DFT results

Formula; Symmetry; System; Theory; Remark; Surface energy γ [J m⁻²]; experimental value
ordered Mg0.5Zn0.5O; R-3m; (11-20)-oriented surface, film thickness 4.5 Å; DFT (PBE); doubtful: it includes the strain energy of another functional's geometry; 1.81; -
ordered In0.5Ga0.5As; P3m1; (11-20)-oriented surface, film thickness 8.3 Å; DFT (r2SCAN); -; 0.49; -
low cristobalite (SiO2); -; (100)-oriented surface, film thickness 7.6 Å; BKS (force field); -; 1.82; SiO2 (phase not stated): mean surface energy = 0.307 J/m² (silica)
N3 Ti1 Zr2; P-3m1; (10-10)-oriented surface, film thickness 8.2 Å; MACE-MPA-0 (machine-learned potential); -; 2.43; -